Computed values

Formula; Case; Method; Remark; Segregation energy from the film's middle (negative if favorable) [eV per Ti]
a free-standing (-111) film of 6 cation layers cut from monoclinic (P21/c) Hf0.5Zr0.5O2; Hf and Zr in alternate planes, bare, doped with 1 Ti for Hf per 44 Å² cell, dopants in the outermost cation layer; one-shot HSE06 on r²SCAN+rVV10 orbitals and geometries; the same calculation in r2SCAN+rVV10 missed its lab check; -0.290
freestanding (101)-oriented tetragonal HfO2 (P42/nmc) thin film with a thickness of 6 cation layers; indexed on a 3.6 × 3.6 × 5.2 Å cell, bare, doped with 1 Ti for Hf per 45 Å² cell, dopants in the outermost cation layer; r²SCAN on r²SCAN+rVV10 geometries; "the same calculation in r2SCAN+rVV10 missed its lab check; includes the doped film's leaving its phase"; -1.095